Computed values

Compound; Case; Theory; Remark; Result
gas-phase reaction Mo(OtBu)6 + H2O → Mo(OH)(OtBu)5 + tBuOH; -; ωB97M-V//PBE0-D3(BJ); not checked against measurements; "enthalpy change of the reaction at 298 K 0.4 kJ/mol; reaction Gibbs free energy at 298 K and 1 bar -14 kJ/mol; reaction Gibbs free energy at 500 K and 1 bar -24 kJ/mol; reaction Gibbs free energy at 700 K and 1 bar -34 kJ/mol"
amorphous oxide with a metal composition of In:Ga:Zn = 1:2:1; O atom (bonded to 1 Ga and 3 Zn at 1.86 to 2.14 Å), quenched, defect-free, sample ID 1; LAK on r²SCAN geometries; "such values missed their lab check; a learned potential made the glass"; C_Q(¹⁷O) -2.31 MHz